DFT results

1. H/Si(110) at a coverage of one H on every top-layer Si atom, etch step (*Si)(*SiH)2SiBr + HBr(g) → (*Si)(*SiH)SiBr2 + *SiH2 (HBr breaking the Si-Si chain bond), periodic slab with a lateral area of 1.25 nm²: HSE06-D3(BJ)//r²SCAN+rVV10 (remark: its k-points omit Γ, so the gap may be too wide) calculated gap of the thin slab with its surface states (before the step) 2.51 eV, highest occupied level of the slab (before the step, relative to vacuum) -5.71 eV, lowest unoccupied level of the slab (before the step, relative to vacuum) -3.20 eV, calculated gap of the thin slab with its surface states (after the step, with any gaseous product gone) 2.43 eV, highest occupied level of the slab (after the step, with any gaseous product gone, relative to vacuum) -5.82 eV, lowest unoccupied level of the slab (after the step, with any gaseous product gone, relative to vacuum) -3.39 eV
2. 4H-SiC(0001), with one H on each top Si atom, etch step (*C)3Si• + HF(g) → (*C)3SiF + H(g) (the dangling bond taking F from HF), 0.98 nm² cell: HSE06-D3(BJ)//r²SCAN+rVV10 (remark: on the hexagonally stacked one of this polytype's two terraces) calculated gap of the thin slab with its surface states (before the step) 2.22 eV, highest occupied level of the slab (before the step, relative to vacuum) -5.64 eV, lowest unoccupied level of the slab (before the step, relative to vacuum) -3.42 eV, calculated gap of the thin slab with its surface states (at the transition state) 2.65 eV, calculated gap of the thin slab with its surface states (after the step, with any gaseous product gone) 3.43 eV, highest occupied level of the slab (after the step, with any gaseous product gone, relative to vacuum) -6.71 eV